Mo (molybdenum) [Im-3m, #229], Li_Mo at the (112) CTB; r2SCAN (remark: not checked against measurements; the reference site may not be converged); ΔE_seg (site adjacent to the fault plane, nearest position, negative = segregation favored) 0.114 eV; E_seg at the most stable site near the fault, negative for binding -0.129 eV
SiClCH3 adsorbed on Ni(111); RPBE//rev-vdW-DF2 (remark: the same calculation in rev-vdW-DF2 missed its lab check); formation energy ΔEf with respect to gaseous CH4, SiH4, HCl and H2 -1.06 eV
clean, distorted cubic TaN(100) surface, Cl atom (bonded to Ta of the surface) of reacted SiH2Cl2 (split into ClH2Si (on Ta) and Cl (on Ta)), adsorbed at a surface density of 0.65 × 10¹⁴ per cm²; PBEsol ΔSCF on r2SCAN+rVV10 geometries (remark: its lab check passed, but had no case like this; the thin slab distorts; the surface is metastable, as it has a lower form; the slab is probably too thin, so it may be 0.4 eV off; other products may be lower); Cl 2p3/2 core-electron binding energy (CEBE) from EF on a scale anchored to one measured line 198.42 eV
polar o-phase (Pca21) Hf0.5Zr0.5O2(001) with RuAl(110) top and bottom contacts shorted together, ferroelectric: ordered alloy, 8 cation layers, single domain, electrodes: CsCl-type RuAl strained to the ferroelectric, interfaces: abrupt, polarization reference: cubic fluorite; PBEsol on r2SCAN+rVV10 geometries (remark: the same calculation in r2SCAN+rVV10 missed its lab check; includes any change in the interface's bonding); change in electron barrier height on polarisation reversal (pointing away from the electrode minus towards it) 0.12 eV
gaseous WH2Cl3, name: trichlorodihydridotungsten; ωB97M-V without VV10//ωB97X-D3(BJ) (remark: a structure keeps a stray imaginary mode); dipole moment 0.56 D
gaseous PF2Br, name: bromodifluorophosphine; ωB97M-V//ωB97X-D3(BJ) (remark: not checked against measurements); adiabatic ionisation energy 10.43 eV; EA_ad 0.87 eV; first VDE of the corresponding monoanion 3.53 eV
amorphous SiO2 with 4.1 OH per nm², reaction O-H* + Ru(tmm)(CO)3 → O-Ru(CO)3(tmm·H)* (Ru(tmm)(CO)3 = tricarbonyl(trimethylenemethane)ruthenium) at a full inhibitor layer of tris(dimethylamino)(methyl)silane (bound by SiMe(NMe2)3 + H* → SiC5H15N2* + C2H7N; 1.4 per nm²), 1.45 nm² cell; r2SCAN+rVV10 (remark: not checked against measurements; one patch of a glass that a learned potential made; the slab has a lower form); reaction energy before product desorption, relative to the separated reactants -0.25 eV
AlMe3 adsorbed on fluorinated bixbyite In2O3(111), with 3.4 bridging F per nm², 0.56 intact molecules per nm²; RPBE-D3//r2SCAN+rVV10 (remark: not checked against measurements; at best metastable, as a reacted form is lower in r2SCAN+rVV10); adsorption energy with respect to half a free trimethylaluminium dimer -1.00 eV
reaction SiC* → C* + Si* on Si-terminated Mo3Si(110); r2SCAN+rVV10//rev-vdW-DF2 (remark: not checked against measurements); reaction energy E_rxn, non-interacting separate adsorbates 0.49 eV
amorphous In-Zn oxide (In:Zn = 1:3), O atom (bonded to 4 Zn at 1.97 to 2.02 Å), defect-free, quenched sample 3; HSE06 on r2SCAN geometries (remark: such values missed their lab check; a learned potential made the glass); C_Q(¹⁷O) -2.26 MHz
monoclinic hafnia, interstitial Ti, charge +2, atom: Ti with 6 O at 1.93 to 2.50 Å and 2 Hf at 2.53 Å, part of the defect; HSE06 ΔSCF on r2SCAN geometries (remark: such values missed their lab check, which had only other elements; the ground state's spin is unsure); Ti 2p binding energy minus that of titanium substituting for hafnium in charge state 0 -3.49 eV
gas-phase ligand-exchange TS for TaI5 + AlH3 → TaHI4 + AlH2I, step 2 of 2 on the singlet surface; ωB97X-D3(BJ); unsigned imaginary frequency νi 132 cm^-1; r_Ta–Al (extra reactant–reactant bond) 3.18 Å; order of the additional tantalum-aluminum bond between the two reacting species from Mayer analysis 0.23; r_I–Al (extra reactant–reactant bond) 2.94 Å; order of the additional iodine-aluminum bond between the two reacting species from Mayer analysis 0.32; sum of Hirshfeld charges on the atoms of the first reactant 0.14 e
(2,4-dimethylpentadienyl)(ethylcyclopentadienyl)ruthenium adsorbed on hydroxylated monoclinic ZrO2(-111), with 4.5 bridging OH per nm², coverage 0.75 per nm², intact; r2SCAN+rVV10; shortest H_ads–Zr_surf bond distance 2.57 Å; maximum adsorption-induced Ru–C bond length change 0.033 Å
gaseous BiF2, name: bismuth difluoride; ωB97M-V//ωB97X-D3(BJ) (remark: not checked against measurements); vertical ionization energy 8.84 eV; adiabatic ionisation energy 8.73 eV; vertical electron affinity 1.59 eV
Ge(100)-(2×1), with one H on each dimer atom, band of the bend of GeH bonded to three Ge (8 modes per cell) at the reacting site after the step Ge-H* + Hf(NEtMe)4 → Ge-Hf(NEtMe)3* + HNEtMe, 1.3 nm² cell; rev-vdW-DF2 (remark: not checked against measurements; the product may have lower forms); IIR per cell (E ⊥ surface) 1.7 km/mol
low-density amorphous InGaZnO4 (5.53 g/cm³), Ga atom (bonded to 4 O; 3.57 Å from the defect) at an O vacancy (charge +2; the missing O was bonded to 2 In and 1 Zn; nearest metals Zn at 2.8 Å, In at 2.9 Å, Zn at 3.2 Å, In at 3.3 Å and Ga at 3.6 Å); r2SCAN (remark: not checked against measurements; a learned potential made the glass; without the cell's charged background, about 0.2 eV higher per unit of positive charge; with the core hole its sign may differ); initial-state chemical shift of the Ga 1s binding energy from its mean in the defect-free film 0.18 eV; initial-state Ga 1s core-level binding energy shift relative to the same atom in the defect-free structure 0.06 eV